First-principles data

When La4Ni2N (C2/m) is calculated with DFT (r2SCAN), the interband ε2 (3 eV) is 11 and the interband ε2 (5 eV) is 6.6.

When Ra2CuAmO6 (I4/mmm) is calculated with r²SCAN+U, the sizes of spin moments (with spin-orbit coupling, Cu) is 0.62 μB and the sizes of spin moments (with spin-orbit coupling, Am) is 3.07 μB.